DFT results

crystal; space group; observed; method; remark; heat of formation [eV per atom]
BaSr₂Zr₃O₉; No. 65; -; GGA-PBE; -; -3.29
WReS3Se; P3m1; -; DFT-LDA; doubtful: it includes the strain energy of another functional's geometry; -0.61
PtNi₃SiGe₃; No. 6; -; MS2; doubtful: it includes the strain energy of another functional's geometry; -0.40
Li2C3; C2/m; -; SevenNet-l3i5 (machine-learned potential); -; 0.21
WMo₂VTe₈; No. 6; -; r2SCAN+rVV10; doubtful: it includes the strain energy of another functional's geometry; -0.26
ZrVSi₂; No. 26; -; GGA-PBE; -; -0.56
Cd₃P₂; No. 224; Cd3P2 (P42/nmc): formation enthalpy -113 kJ/mol (298 K); GGA-PBE; -; 0.11
Ir₂PtRuSi₄; No. 6; -; GGA-PBEsol; doubtful: it includes the strain energy of another functional's geometry; -0.72